Simulation summary

When the Li_Mg-Sc_Mg associate in magnesia in Fm-3m (charge +1, spin 1/2, about Cs symmetry, nucleus: Mg with 6 O at 2.01 to 2.21 Å, 2.21 Å from the atom with the most spin) is calculated with DD-PBE0 on HSE06 geometries (remark: HSE06, which gave the structure, may spread the hole too far; the isotropic part lacks core polarization), the isotropic hyperfine constant a(²⁵Mg) is 6.44 MHz and the ²⁵Mg axial hyperfine parameter b (A∥ = a + 2b) is -0.78 MHz.
When Mg on Zr's site next to N on O's site in monoclinic ZrO2 in P21/c (charge 0, spin 1/2, on the O site with 3 Zr at a mean 2.09 Å, about C1 symmetry, nucleus: Mg with 6 O at 2.01 to 2.30 Å and 1 N at 2.39 Å, part of the defect, 2.39 Å from the atom with the most spin) is calculated with r2SCAN on HSE06 geometries (remark: the isotropic part lacks core polarization), the isotropic hyperfine constant a(²⁵Mg) is 2.42 MHz and the ²⁵Mg axial hyperfine parameter b (A∥ = a + 2b) is -0.25 MHz.
We ran DFT-HSE06 on the Mg_Si-Ti_Si associate in 4H-carborundum in P6_3mc (4H polytype, charge -1, spin 1/2, on the quasi-cubic site of Si and the quasi-cubic site of Si, about C1 symmetry, nucleus: Mg with 4 C at 2.07 to 2.18 Å, part of the defect, 2.18 Å from the atom with the most spin) (remark: the isotropic part lacks core polarization) and found that its isotropic hyperfine constant a(²⁵Mg) is 4.80 MHz and its ²⁵Mg axial hyperfine parameter b (A∥ = a + 2b) is -3.31 MHz.